| crystal | space group | functional | net magnetic moment μ [μ_B/atom] |
|---|---|---|---|
| K₃Zn₂O₄ | C2/c | r2SCAN | 0.11 |